As measured, SnO2 (P42/mnm) has a band gap of 3.7 eV (n-type). With HSE06, we obtain for rutile tin(IV) oxide (P42/mnm) (+0.75% isotropic strain within the (100) plane) a computed smallest valence-to-conduction band gap at the same k-point of 2.705 eV.

With HISS, we obtain for ordered AgI0.25Cl0.25Br0.5 (I-4) a computed smallest valence-to-conduction band gap at the same k-point of 3.004 eV, a hole conductivity effective mass (directional harmonic mean) of 0.701 m_e, a G_Hill of 4.42 GPa, an E_VRH of 12.60 GPa, an elastic tensor component C11 of 32.09 GPa and an elastic tensor component C12 of 27.53 GPa.

With r²SCAN, we obtain for Ca2CN2F2 (P-3m1) a computed smallest valence-to-conduction band gap at the same k-point of 4.529 eV.

With M05, we obtain for titanium orthosilicate (P2/c) a computed smallest valence-to-conduction band gap at the same k-point of 5.087 eV.

As measured, unstrained AlN (adamantine, P63mc) has a band gap of 6.2 eV (300 K). Calculations on wurtzite AlN (P63mc) (-2.4% biaxial strain in the (10-10) plane) with r²SCAN yield a computed smallest valence-to-conduction band gap at the same k-point of 5.107 eV.

With DD-PBE0, we obtain for Hf2CN4 (P-3m1) (-1% uniaxial strain along [0001]) a computed smallest valence-to-conduction band gap at the same k-point of 3.779 eV.

With HSE06, we obtain for CdZn5S4Se2 (P3m1) a computed smallest valence-to-conduction band gap at the same k-point of 2.524 eV.

With WC, we obtain for Be3ZnTe4 (P-43m) a computed smallest valence-to-conduction band gap at the same k-point of 1.815 eV.